Simulation summary

We ran LAK with a full core hole on r2SCAN geometries on an O atom (neighbours In at 2.05 Å (which has 6 O), In at 2.12 Å (6 O), In at 2.17 Å (6 O), In at 2.65 Å (5 O); 2.75 Å from the defect) at an O vacancy (charge 0; the missing O was bonded to 2 In and 1 Ga; nearest metals In at 1.6 Å, Ga at 1.7 Å, In at 2.6 Å, In at 3.3 Å and In at 3.6 Å) in amorphous In-Ga oxide (In:Ga = 2:1) (1 eV broadening, energy scale calibrated to ZnO's measured peak) (remark: not checked against measurements; a learned potential made the glass) and found that its O K-edge absorption cross section at the 1st of 3 peaks is 1.00 Mb, its O K-edge XAS peak cross-section (peak 2 of 3) is 0.62 Mb and its photoabsorption cross-section σ at the 3rd of 3 O K-edge peaks is 0.68 Mb. We ran r2SCAN with a full core hole on an O atom (neighbours Zn at 1.96 Å (which has 4 O), In at 2.15 Å (5 O), In at 2.27 Å (6 O), In at 2.33 Å (6 O); 2.14 Å from the defect) at an O vacancy (charge +2; the missing O was bonded to 2 In and 2 Zn; nearest metals Zn at 2.2 Å, In at 2.3 Å, In at 2.5 Å, Zn at 2.5 Å and In at 3.4 Å) in amorphous indium gallium zinc oxide with an atomic ratio of In:Ga:Zn = 10:1:1 (1 eV broadening applied, energy calibrant: measured ZnO peak) (remark: not checked against measurements; a learned potential made the glass) and found that its O K-edge absorption cross section at the 1st of 4 peaks is 0.82 Mb, its O K-edge XAS peak cross-section (peak 2 of 4) is 0.73 Mb, its photoabsorption cross-section σ at the 3rd of 4 O K-edge peaks is 0.76 Mb and its O K-edge XAS peak cross-section (peak 4 of 4) is 0.72 Mb. When an O atom (neighbours Ga at 1.85 Å (which has 4 O), Ga at 2.01 Å (5 O), In at 2.08 Å (5 O)) in amorphous InGaZnO4 generated with a cooling rate of 270 K/ps (defect-free, melt-quenched sample 8, broadened by 1 eV, energy scale aligned to the experimental peak of ZnO) is calculated with r2SCAN with a full core hole (remark: not checked against measurements; a learned potential made the glass), the O K-edge absorption cross section at the 1st of 2 peaks is 1.33 Mb and the O K-edge XAS peak cross-section (peak 2 of 2) is 0.45 Mb. We ran r2SCAN with a full core hole on an O atom (neighbours Ga at 1.91 Å (which has 4 O), Zn at 1.92 Å (4 O), Zn at 1.98 Å (4 O), Zn at 2.17 Å (4 O); 3.84 Å from the defect) at an O vacancy (charge 0; the missing O was bonded to 2 Ga and 1 Zn; nearest metals Ga at 1.5 Å, Ga at 1.7 Å, Ga at 3.5 Å, Ga at 3.6 Å and Zn at 3.6 Å) in amorphous Ga-Zn oxide (Ga:Zn = 1:1) (1 eV broadening, energy scale calibrated to ZnO's measured peak) (remark: not checked against measurements; a learned potential made the glass; includes a lasting rearrangement of the glass) and found that its O K-edge absorption cross section at the 1st of 2 peaks is 1.10 Mb and its O K-edge XAS peak cross-section (peak 2 of 2) is 0.39 Mb. When an O atom (neighbours Zn at 1.95 Å (which has 4 O), Zn at 1.99 Å (4 O), In at 2.14 Å (5 O), In at 2.52 Å (6 O); 3.9 Å from the defect) at an O vacancy (charge +2; the missing O was bonded to 4 In; nearest metals In at 2.3 Å, In at 2.4 Å, In at 2.5 Å, In at 2.8 Å and Zn at 3.4 Å) in amorphous ternary oxide containing indium and zinc in a mole ratio of 2 to 1 (1 eV broadening applied, energy calibrant: measured ZnO peak) is calculated with r2SCAN with a full core hole (remark: not checked against measurements; a learned potential made the glass), the O K-edge absorption cross section at the 1st of 3 peaks is 1.00 Mb, the O K-edge XAS peak cross-section (peak 2 of 3) is 0.73 Mb and the photoabsorption cross-section σ at the 3rd of 3 O K-edge peaks is 0.42 Mb. We ran r2SCAN with a full core hole on an O atom (neighbours In at 2.10 Å (which has 5 O), In at 2.12 Å (5 O), In at 2.33 Å (6 O), Zn at 2.46 Å (5 O)) in amorphous ternary oxide containing indium and zinc in a mole ratio of 5 to 1 (defect-free, melt-quenched sample 2, broadened by 1 eV, energy scale aligned to the experimental peak of ZnO) (remark: not checked against measurements; a learned potential made the glass) and found that its O K-edge absorption cross section at the 1st of 3 peaks is 1.27 Mb, its O K-edge XAS peak cross-section (peak 2 of 3) is 0.63 Mb and its photoabsorption cross-section σ at the 3rd of 3 O K-edge peaks is 0.40 Mb. We ran r2SCAN with half a core hole on an O atom (of a hydroxyl; neighbours Zn at 1.95 Å (which has 4 O), Zn at 1.99 Å (4 O), Zn at 2.04 Å (4 O); H at 1.030 Å; 1.03 Å from the defect) at interstitial H (charge +1; as a hydroxyl; nearest metals Zn at 2.4 Å, Zn at 2.6 Å, Zn at 2.6 Å, Zn at 2.6 Å and Zn at 2.7 Å) in amorphous ternary oxide containing indium and zinc in a mole ratio of 1 to 2 (1 eV broadening applied, energy calibrant: measured ZnO peak) (remark: not checked against measurements; a learned potential made the glass; the structure isn't a minimum in HSE06) and found that its O K-edge absorption cross section at the 1st of 2 peaks is 0.94 Mb and its O K-edge XAS peak cross-section (peak 2 of 2) is 1.26 Mb. We ran r2SCAN with a full core hole on an O atom (of a hydroxyl; neighbours Zn at 1.97 Å (which has 4 O), Zn at 2.01 Å (5 O), Zn at 2.05 Å (4 O); H at 0.980 Å; 0.98 Å from the defect) at interstitial H (charge +1; as a hydroxyl; nearest metals Zn at 2.3 Å, Zn at 2.4 Å, Ga at 2.5 Å, Zn at 2.5 Å and Zn at 2.6 Å) in amorphous ternary oxide containing gallium and zinc in a mole ratio of 1 to 2 (1 eV broadening applied, energy calibrant: measured ZnO peak) (remark: not checked against measurements; a learned potential made the glass) and found that its O K-edge absorption cross section at the 1st of 2 peaks is 1.47 Mb and its O K-edge XAS peak cross-section (peak 2 of 2) is 0.50 Mb. We ran r2SCAN with half a core hole on an O atom (neighbours Ga at 1.82 Å (which has 5 O), Ga at 1.86 Å (5 O), In at 2.07 Å (5 O); 3.01 Å from the defect) at an O vacancy (charge 0; the missing O was bonded to 1 In and 2 Ga; nearest metals Ga at 1.6 Å, Ga at 1.6 Å, In at 2.3 Å, Ga at 3.5 Å and Ga at 3.8 Å) in amorphous indium gallium zinc oxide with an atomic ratio of In:Ga:Zn = 2:3:1 (1 eV broadening applied, energy calibrant: measured ZnO peak) (remark: not checked against measurements; a learned potential made the glass) and found that its O K-edge absorption cross section at the 1st of 3 peaks is 0.75 Mb, its O K-edge XAS peak cross-section (peak 2 of 3) is 0.93 Mb and its photoabsorption cross-section σ at the 3rd of 3 O K-edge peaks is 0.87 Mb. When an O atom (neighbours Ga at 1.84 Å (which has 4 O), Ga at 1.89 Å (3 O), Zn at 2.05 Å (4 O); 2.44 Å from the defect) at an O vacancy (charge 0; the missing O was bonded to 2 Ga and 1 Zn; nearest metals Ga at 1.4 Å, Ga at 1.7 Å, Zn at 2.1 Å, Ga at 3.5 Å and Ga at 3.8 Å) in amorphous ternary oxide containing gallium and zinc in a mole ratio of 2 to 1 (1 eV broadening applied, energy calibrant: measured ZnO peak) is calculated with r2SCAN with a full core hole (remark: not checked against measurements; a learned potential made the glass), the O K-edge absorption cross section at the 1st of 3 peaks is 1.20 Mb, the O K-edge XAS peak cross-section (peak 2 of 3) is 0.83 Mb and the photoabsorption cross-section σ at the 3rd of 3 O K-edge peaks is 0.53 Mb. When an O atom (neighbours Ga at 1.86 Å (which has 5 O), Ga at 1.93 Å (5 O), In at 2.44 Å (6 O); 2.87 Å from the defect) at an O vacancy (charge +2; the missing O was bonded to 1 In and 2 Ga; nearest metals Ga at 2.1 Å, Ga at 2.4 Å, Ga at 2.8 Å, In at 3.2 Å and Ga at 3.4 Å) in amorphous ternary oxide containing indium and gallium in a mole ratio of 1 to 2 (1 eV broadening applied, energy calibrant: measured ZnO peak) is calculated with r2SCAN with half a core hole (remark: not checked against measurements; a learned potential made the glass; includes a lasting rearrangement of the glass), the O K-edge absorption cross section at the 1st of 4 peaks is 0.82 Mb, the O K-edge XAS peak cross-section (peak 2 of 4) is 1.01 Mb, the photoabsorption cross-section σ at the 3rd of 4 O K-edge peaks is 0.91 Mb and the O K-edge XAS peak cross-section (peak 4 of 4) is 0.49 Mb. We ran r2SCAN with half a core hole on an O atom (of a hydroxyl; neighbours Ga at 1.94 Å (which has 5 O), In at 2.09 Å (5 O); H at 0.987 Å; 0.99 Å from the defect) at interstitial H (charge +1; as a hydroxyl; nearest metals Ga at 2.4 Å, Ga at 2.6 Å, In at 2.6 Å, Ga at 2.8 Å and Ga at 2.9 Å) in amorphous In-Ga-Zn oxide (In:Ga:Zn = 1:4:1) (1 eV broadening, energy scale calibrated to ZnO's measured peak) (remark: not checked against measurements; a learned potential made the glass; includes a lasting rearrangement of the glass) and found that its O K-edge absorption cross section at the 1st of 3 peaks is 0.56 Mb, its O K-edge XAS peak cross-section (peak 2 of 3) is 0.98 Mb and its photoabsorption cross-section σ at the 3rd of 3 O K-edge peaks is 1.54 Mb. When an O atom (of a hydroxyl; neighbours In at 2.18 Å (which has 6 O), In at 2.19 Å (6 O); H at 0.970 Å; 0.97 Å from the defect) at interstitial H (charge +1; as a hydroxyl; nearest metals In at 2.7 Å, In at 2.8 Å, Zn at 2.9 Å, Zn at 2.9 Å and Ga at 3.1 Å) in amorphous In-Ga-Zn oxide (In:Ga:Zn = 1:1:2) (1 eV broadening, energy scale calibrated to ZnO's measured peak) is calculated with r2SCAN with half a core hole (remark: not checked against measurements; a learned potential made the glass), the O K-edge absorption cross section at the 1st of 3 peaks is 0.92 Mb, the O K-edge XAS peak cross-section (peak 2 of 3) is 1.02 Mb and the photoabsorption cross-section σ at the 3rd of 3 O K-edge peaks is 0.57 Mb. When an O atom (neighbours Zn at 1.93 Å (which has 4 O), Zn at 1.94 Å (4 O), Zn at 1.95 Å (4 O), Zn at 1.97 Å (4 O)) in amorphous ternary oxide containing gallium and zinc in a mole ratio of 1 to 5 (defect-free, melt-quenched sample 7, broadened by 1 eV, energy scale aligned to the experimental peak of ZnO) is calculated with r2SCAN with half a core hole (remark: not checked against measurements; a learned potential made the glass), the O K-edge absorption cross section at the 1st of 2 peaks is 1.37 Mb and the O K-edge XAS peak cross-section (peak 2 of 2) is 1.06 Mb. When an O atom (neighbours Ga at 1.81 Å (which has 4 O), In at 2.07 Å (5 O), In at 2.13 Å (6 O); 3.73 Å from the defect) at an O vacancy (charge 0; the missing O was bonded to 2 In, 1 Ga and 1 Zn; nearest metals Ga at 1.5 Å, In at 2.1 Å, In at 2.6 Å, Zn at 2.9 Å and Zn at 3.0 Å) in amorphous indium gallium zinc oxide with an atomic ratio of In:Ga:Zn = 3:2:1 (1 eV broadening applied, energy calibrant: measured ZnO peak) is calculated with r2SCAN with half a core hole (remark: not checked against measurements; a learned potential made the glass), the O K-edge absorption cross section at the 1st of 4 peaks is 0.82 Mb, the O K-edge XAS peak cross-section (peak 2 of 4) is 0.81 Mb, the photoabsorption cross-section σ at the 3rd of 4 O K-edge peaks is 0.75 Mb and the O K-edge XAS peak cross-section (peak 4 of 4) is 0.87 Mb. When an O atom (of a hydroxyl; neighbours In at 2.09 Å (which has 5 O), In at 2.28 Å (6 O); H at 0.977 Å; 0.98 Å from the defect) at interstitial H (charge +1; as a hydroxyl; nearest metals In at 2.4 Å, In at 2.6 Å, Ga at 2.7 Å, In at 3.1 Å and In at 3.3 Å) in amorphous indium gallium zinc oxide with an atomic ratio of In:Ga:Zn = 2:2:1 (1 eV broadening applied, energy calibrant: measured ZnO peak) is calculated with r2SCAN with half a core hole (remark: not checked against measurements; a learned potential made the glass; includes a lasting rearrangement of the glass), the O K-edge absorption cross section at the 1st of 3 peaks is 1.07 Mb, the O K-edge XAS peak cross-section (peak 2 of 3) is 0.99 Mb and the photoabsorption cross-section σ at the 3rd of 3 O K-edge peaks is 0.56 Mb. We ran r2SCAN with half a core hole on an O atom (neighbours Ga at 1.92 Å (which has 5 O), Zn at 1.94 Å (4 O), In at 2.10 Å (6 O)) in amorphous indium gallium zinc oxide with an atomic ratio of In:Ga:Zn = 2:1:3 (defect-free, melt-quenched sample 1, broadened by 1 eV, energy scale aligned to the experimental peak of ZnO) (remark: not checked against measurements; a learned potential made the glass) and found that its O K-edge absorption cross section at the 1st of 3 peaks is 1.18 Mb, its O K-edge XAS peak cross-section (peak 2 of 3) is 0.88 Mb and its photoabsorption cross-section σ at the 3rd of 3 O K-edge peaks is 0.59 Mb. We ran r2SCAN with half a core hole on an O atom (neighbours Ga at 1.85 Å (which has 4 O), Zn at 1.88 Å (4 O), In at 2.09 Å (5 O)) in amorphous In-Ga-Zn oxide (In:Ga:Zn = 1:2:1) (defect-free, quenched sample 8, rearranged to a lower form, 1 eV broadening, energy scale calibrated to ZnO's measured peak) (remark: not checked against measurements; a learned potential made the glass) and found that its O K-edge absorption cross section at the 1st of 4 peaks is 1.08 Mb, its O K-edge XAS peak cross-section (peak 2 of 4) is 1.01 Mb, its photoabsorption cross-section σ at the 3rd of 4 O K-edge peaks is 1.04 Mb and its O K-edge XAS peak cross-section (peak 4 of 4) is 0.45 Mb. When an O atom (of a hydroxyl; neighbours In at 2.27 Å (which has 5 O), In at 2.28 Å (5 O), In at 2.29 Å (6 O); H at 0.967 Å; 0.97 Å from the defect) at interstitial H (charge +1; as a hydroxyl; nearest metals In at 2.5 Å, Ga at 2.6 Å, In at 2.7 Å, In at 2.7 Å and In at 2.7 Å) in amorphous In-Ga-Zn oxide (In:Ga:Zn = 3:1:1) (1 eV broadening, energy scale calibrated to ZnO's measured peak) is calculated with r2SCAN with a full core hole (remark: not checked against measurements; a learned potential made the glass), the O K-edge absorption cross section at the 1st of 3 peaks is 1.37 Mb, the O K-edge XAS peak cross-section (peak 2 of 3) is 0.91 Mb and the photoabsorption cross-section σ at the 3rd of 3 O K-edge peaks is 0.66 Mb.